PF* + * → F* + P* on Pt(111), with * a surface site by rev-vdW-DF2 → d(F–P) at the transition state for the bond being cleaved 2.21 Å, abs(ν_imag) at the TS, rigid slab 182 cm-1, transition-state net Bader charge of the adsorbate 0.06 e, zero-point vibrational energy correction to the forward reaction barrier -0.05 eV